Within transition-state theory on rev-vdW-DF2//r2SCAN+rVV10, the reaction C2H5S* → C2H5* + S* at a full inhibitor layer of diethyl sulfide (bound by Et2S → C2H5S* + C2H5*; 2.7 per nm²) on bare W(110) (1.48 nm² cell) (remark: r2SCAN+rVV10 missed its lab check on layers' densities and losses; the products may lie far above their lowest places) is found to have a log10 of the reverse rate constant in s⁻¹ (250 °C) of 3.6.
Within RPBE on rescaled r2SCAN geometries, a free-standing 0.55 nm thick (100) film of IrSi (space group Pnma) (6 atomic layers, both faces Si-terminated and cut 1.00 Å above the next Ir layer) (remark: this method missed its lab check on elements' work functions) is found to have a work function of 5.00 eV.
Within HSE06-D3(BJ)//r2SCAN+rVV10 with a CCSD(T) cluster correction, the reaction AsH3(g) + H* → AsH2* + H2(g) (exchange with a surface group; the two bonds swap partners) at a surface Ge atom on H-covered Ge(111) (1.25 nm² surface cell) (remark: not checked against measurements) is found to have an activation barrier (from the adsorbed state) of 2.07 eV, a transition-state energy (relative to the separated reactants) of 1.85 eV, a reverse barrier (from the adsorbed products) of 2.50 eV and an overall barrier (largest rise from any state to a later one, desorption included) of 2.07 eV.
Within DFT-PBEsol, In (space group I4/mmm) (remark: not checked against measurements) is found to have a squared Drude plasma energy (along a) of 109 eV² and a squared Drude plasma energy (along c) of 114 eV².
Within PBE0-D3(BJ)/SMD//B3LYP-D4 with no outer waters, the aqueous ligand exchange [AuBr(H2O)3]²⁺ + Br⁻ → [AuBr2(H2O)2]⁺ + H2O (remark: the same calculation in ωB97M-V/SMD missed its lab check; the method's mean absolute error on like measurements is 8.8 log units) is found to have a log10 of the binding constant at 25 °C of 27.5.
An O atom (bonded to 1 In and 2 Ga; 2.93 Å from the defect) at interstitial H (charge -1; as H on metal; nearest metals Zn at 1.7 Å, Zn at 1.9 Å, In at 2.2 Å, Ga at 2.7 Å and Ga at 3.1 Å) in non-crystalline InGaZnO4 formed by cooling at 3 kelvin per picosecond was studied in DFT-r2SCAN (remark: not checked against measurements; a learned potential made the glass; usually not the lowest form at this charge; includes a lasting rearrangement of the glass; without the cell's charged background, about 0.2 eV higher per unit of positive charge; with the core hole its sign may differ), where its initial-state O 1s binding-energy shift (relative to its element's mean in the defect-free film) equals 0.43 eV and its initial-state O 1s binding-energy shift (relative to the same atom without the defect) equals -0.15 eV.
Mo(N(CH3)2) adsorbed on Mo/N-terminated β-Mo2N(001) was studied in rev-vdW-DF2, where its shortest bond from adsorbate Mo to surface Mo equals 2.28 Å, its shortest bond from adsorbate N to surface Mo equals 2.19 Å, its Mo-N bond length within the adsorbate equals 2.12 Å and its longest C-N bond length within the adsorbate equals 1.48 Å.
an intermediate of the gas-phase ligand exchange Co(acac)2 + AlH3 → CoH(acac) + AlH2(acac) (quartet, with both the old and the new bonds; acac: acetylacetonate) was studied in ωB97X-D3(BJ), where its entropy at 298 K and 1 bar relative to the separated reactants equals -135.3 J/(mol K), its Co-Al distance (additional bond between the two reactants) equals 2.75 Å, its Co-Al Mayer bond order (additional bond between the two reactants) equals 0.24, its total Hirshfeld charge on the first reactant's atoms equals 0.14 e and its net spin population on the first reactant's atoms equals 2.93.
Within ωB97M-V//PBE0-D3(BJ), the gas-phase reaction SnH3Ph → SnH3 + Ph (remark: not checked against measurements) is found to have a bond dissociation enthalpy at 298 K of 323.5 kJ/mol, a Gibbs energy of reaction at 298 K and 1 bar of 279 kJ/mol, a Gibbs energy of reaction at 500 K and 1 bar of 248 kJ/mol and a Gibbs energy of reaction at 700 K and 1 bar of 218 kJ/mol.
Within r2SCAN+rVV10, GaMe3 adsorbed on bare rutile SnO2(110) (non-dissociative adsorption, θ = 0.78 nm⁻²) (remark: not checked against measurements; depends on the slab's thickness; at best metastable, as a reacted form is lower in r2SCAN+rVV10) is found to have an adsorption energy (negative if bound) of -1.25 eV.
HF-induced Si–O bond scission in Si(CH3)2(OH)–OSiH3 (low-k OSG cluster model) in water (3 additional explicit water molecules, 1 M etchant, associative mechanism) was studied in ωB97M-V/SMD//B3LYP-D4 (remark: this method missed its lab check), where its Gibbs energy barrier at 25 °C (largest rise from the reactants or any minimum reached first) equals 82.6 kJ/mol, its log10 of the Eyring rate per bond in s⁻¹ (25 °C, 1 mol/L of etchant) equals -1.7 and its log10 of the second-order Eyring rate constant per bond in L mol⁻¹ s⁻¹ (25 °C, dilute limit) equals -1.7.
the heterogeneous reaction MoCl4(gas) + 2 H2(gas) → Mo(solid) + 4 HCl(gas) was studied in optB88-vdW//rev-vdW-DF2 (remark: this method missed its lab check, putting depositions too far uphill), where its electronic reaction energy equals 0.80 eV, its reaction free energy with each gas at 1 bar (200 °C) equals 0.23 eV, its reaction free energy with each gas at 1 bar (300 °C) equals 0.10 eV and its reaction free energy with each gas at 1 bar (400 °C) equals -0.02 eV.